Simulation summary

PBEsol predicts that Cs2KYNb2O8 [P3m1, #156] has a formation energy of -2.66 eV/atom. SevenNet-0 (machine-learned potential) gives Ta3NbW2 [P4/mmm, #123] a bulk modulus of 239 GPa. MACE-MPA-0 (machine-learned potential) gives MgZn3Se4 [Pm] a shear modulus (Hill average) of 21.71 GPa, a Young's modulus (Hill average) of 57.26 GPa, a Poisson's ratio (Hill average) of 0.319, a longitudinal speed of sound in a polycrystal of 4.252 km/s, a transverse speed of sound in a polycrystal of 2.192 km/s and an elastic Debye temperature of 251.1 K. HSE06 predicts that CsRbLi2Hg2Te4 [Cmm2, #35] (remark: doubtful: it includes the strain energy of another functional's geometry) has a formation energy of -0.85 eV/atom.